Task: estimate the r2SCAN + T-matrix and Boltzmann transport result for the point defect Pt$_\text{Si}$ in 4H-silicon carbide (4H polytype, hexagonal silicon site, q = -1, 3 unpaired spins, without phonon-carrier scattering, defect density 1e20 cm⁻³) (remark: this method missed its lab check on dopants that give free carriers; the defect's scattering is probably a little low; leaves out scattering by the defect's spin or reorientation).
Answer: average rate of phonon scattering by defects at 2 THz 8.8 ns⁻¹, average rate of phonon scattering by defects at 3 THz 1100 ns⁻¹, average rate of phonon scattering by defects at 4 THz 90 ns⁻¹, average rate of phonon scattering by defects at 6 THz 42 ns⁻¹, average rate of phonon scattering by defects at 8 THz 73 ns⁻¹ and average rate of phonon scattering by defects at 12 THz 100 ns⁻¹